DFT results

## tetragonal TiNi₂Si₂ (space group I4/mmm), spin-unpolarized
r2SCAN results
energy of formation: -0.65 eV per atom

## monoclinic Sr₂SiS₄ (space group P2₁)
PBE results
energy of formation: -1.59 eV per atom

## PbZrO3 (space group R3c)
r2SCAN+rVV10 results
calculated least direct gap: 3.43 eV

## monoclinic LuYAl₂O₆ (space group P2₁/m)
DD-r2SCANH with spin-orbit coupling results
excess of the least direct gap over the band gap by DD-r2SCANH: 0.05 eV

## tetragonal Ba₃Sn₂O₅S₂ (space group I4/mmm)
r2SCAN results
density: 6.08 g/cm³
energy above competing phases: 32 meV/atom
cohesive energy: 5.00 eV/atom

## tetragonal CsRhAgAs (space group P4/nmm)
PBE results
net moment: 0.00 μB per atom

## orthorhombic VPtSi (space group Pnma), spin-unpolarized
r2SCAN results
volume: 14.0 Å³ per atom

## orthorhombic Li₃BaCd (space group Fmm2)
r2SCAN results
energy of formation: -0.13 eV per atom

## rhombohedral TiBe₂Zn (space group R3̄m)
PBEsol results
energy of formation: -0.14 eV per atom

## tetragonal Co₂NiGa (space group P4/mmm)
r2SCAN results
largest atomic moment: 1.83 μB
magnetisation: 0.00 T
size of the spin polarisation at Fermi level: 0.0 %
lead of parallel spins over the best other order: -12 meV per magnetic atom

## tetragonal titanium oxyfluoride (space group P4/mbm)
r2SCAN+rVV10 results
energy of formation: -3.48 eV per atom

## tetragonal Cs₂BeTi₃O₈ (space group P4̄m2)
r2SCAN results
net moment: 0.00 μB per atom

## monoclinic RaS₂O₇ (space group C2/c)
r2SCAN+rVV10 results
net moment: 0.00 μB per atom

## BaB2S4 (space group Cc)
PBE results
net moment: 0.00 μB per atom

## orthorhombic Na₂LiPO₄ (space group Pna2₁)
r2SCAN results
net moment: 0.00 μB per atom

## LiY2Pt (space group Fm-3m)
r2SCAN results
ratio of the density of states at the Fermi level to its mean on the fuller side: 0.90
mean density of states on the fuller side: 0.88 per eV per atom

## trigonal CaF₂·6H₂O (space group P321)
r2SCAN+D3 results
volume: 7.5 Å³ per atom

## K2TiO3 (space group Cmc21), no spin
r2SCAN+U results
density: 2.52 g/cm³
measured: K2TiO3 (Cmcm): density 3.1 g/cm³

## trigonal CsLaS₂ (space group P3̄m1)
r2SCAN+rVV10 results
energy of formation: -2.15 eV per atom

## orthorhombic cobalt hexafluorozirconate (space group Pmmm)
r2SCAN+U results
calculated least direct gap: 3.44 eV

## triclinic RbCo(SO₄)₂ (space group P1̄)
r2SCAN+U results
density: 3.32 g/cm³
energy above competing phases: 5 meV/atom

## tetragonal AgGaSiSe₄ (space group I4̄)
r2SCAN+rVV10 results
volume: 24.2 Å³ per atom

## tetragonal CuAu₂TaSe₄ (space group P4̄2m)
DD-r2SCANH with spin-orbit coupling results
calculated band gap: 1.62 eV

## orthorhombic Be₂PN₃ (space group Cmc2₁)
PBE results
net moment: 0.00 μB per atom